Computed values

[r²SCAN] cubic yttrium sesquioxide, Zr_Y-O_i pair, charge -1, C1 symmetry, local vibrational mode: the highest of 3, mainly a stretch of Zr-O (remark: its lab check passed, but had no case like this): isotopic shift in harmonic frequency when the defect's ¹⁶O is replaced by ¹⁸O = -12.2 cm⁻¹